Simulation summary

Ru7Nb3O20 in Cmmm
functional: DFT-r2SCAN
D_calc: 6.61 g/cm3
decomposition energy (negative if stable): 30 meV/atom
cohesive energy of the solid: 5.73 eV per atom
N(EF): 0.20 per eV per atom

Mg13Ni4TcO18 in P4/nmm
functional: r²SCAN+U
D_calc: 4.62 g/cm3
decomposition energy (negative if stable): 79 meV/atom

Hf15N16 in R-3m
functional: r²SCAN+rVV10
heat of formation: -1.94 eV per atom

BeNiF6 in R-3
functional: r²SCAN+rVV10
heat of formation: -2.28 eV per atom

HfWC2 in R3m
functional: DFT-r2SCAN
D_calc: 14.25 g/cm3
decomposition energy (negative if stable): 48 meV/atom
cohesive energy of the solid: 7.97 eV per atom
N(EF): 0.09 per eV per atom

FeAl in P4/mmm, V_Fe (q = 0) defect
functional: DFT-r2SCAN
change in net magnetic moment per vacancy: 1.6 μB

SrAgAlGe2 in I-4m2
functional: DFT-r2SCAN
total magnetic moment per atom: 0.00 μB per atom

Cs8Li5Cu3Te8 in P-6m2
functional: HSE06+D3
calculated minimum direct band gap: 2.15 eV
calculated band gap including spin-orbit coupling: 1.97 eV
D_calc: 4.79 g/cm3
decomposition energy (negative if stable): 60 meV/atom